Calculated properties

Q: What does a fit to the RPA's screening (on r²SCAN's bands) give for CuBSeS in Cc, No. 9?
A: The inverse screening length is 1.35 Å⁻¹.

Q: What does a fit to the RPA's screening (on r²SCAN's bands) give for AlGaCu$_{2}$Se$_{4}$ in I$\bar{4}$, No. 82?
A: The inverse screening length is 1.22 Å⁻¹.

Task: estimate the a fit to the RPA's screening (on r²SCAN's bands) result for sulvanite-type Cu3TaS4 in P-43m.
Answer: inverse screening length 1.27 Å⁻¹

Task: estimate the a fit to the RPA's screening (on r²SCAN's bands) result for GaMgAgSe$_{3}$ in Cm, No. 8.
Answer: inverse screening length 1.18 Å⁻¹

Task: estimate the a fit to the RPA's screening (on r²SCAN's bands) result for defect chalcopyrite zinc gallium telluride in I$\bar{4}$, No. 82.
Answer: inverse screening length 1.16 Å⁻¹

Task: estimate the a fit to the RPA's screening (on r²SCAN's bands) result for AlCdSbS in Pmn2$_{1}$, No. 31.
Answer: inverse screening length 1.16 Å⁻¹

Q: What does a fit to the RPA's screening (on r²SCAN's bands) give for Hf$_{3}$Pb$_{4}$TeO$_{13}$ in R3m, No. 160?
A: The inverse screening length is 1.35 Å⁻¹.

Q: What does a fit to the RPA's screening (on r²SCAN's bands) give for Al$_{2}$HgTe$_{4}$ in I$\bar{4}$, No. 82?
A: The inverse screening length is 1.13 Å⁻¹.

Q: What does a fit to the RPA's screening (on r²SCAN's bands) give for RbPbI3 in Pnma?
A: The inverse screening length is 1.13 Å⁻¹.

Task: estimate the a fit to the RPA's screening (on r²SCAN's bands) result for SnHfO$_{4}$ in Cmmm, No. 65.
Answer: inverse screening length 1.45 Å⁻¹

Q: What does a fit to the RPA's screening (on r²SCAN's bands) give for calcium nitride chloride (Ca$_{2}$NCl) in R$\bar{3}$m, No. 166?
A: The inverse screening length is 1.33 Å⁻¹.

Task: estimate the a fit to the RPA's screening (on r²SCAN's bands) result for wurtzite-stannite Cu2HgGeS4 in Pmn21.
Answer: inverse screening length 1.26 Å⁻¹

Task: estimate the a fit to the RPA's screening (on r²SCAN's bands) result for magnesium hafnate (MgHfO$_{3}$) in R3c, No. 161.
Answer: inverse screening length 1.45 Å⁻¹

Q: What does a fit to the RPA's screening (on r²SCAN's bands) give for As$_{4}$Se$_{5}$ in P2$_{1}$, No. 4?
A: The inverse screening length is 1.16 Å⁻¹.

Task: estimate the a fit to the RPA's screening (on r²SCAN's bands) result for Al$_{2}$Sn$_{4}$O$_{12}$ in P$\bar{1}$, No. 2.
Answer: inverse screening length 1.32 Å⁻¹

Task: estimate the a fit to the RPA's screening (on r²SCAN's bands) result for SnCd$_{2}$Se$_{4}$ in I$\bar{4}$, No. 82.
Answer: inverse screening length 1.18 Å⁻¹